[SevenNet-l3i5 (machine-learned potential)] Nb3V3As2 (No. 155): minimum optical phonon frequency ω_min at the Γ point (imaginary modes negative) = 126.5 cm⁻¹
[CHGNet 0.3.0 (machine-learned potential)] MgCd2ZnO4 (No. 160): minimum optical phonon frequency ω_min at the Γ point (imaginary modes negative) = 37.91 cm⁻¹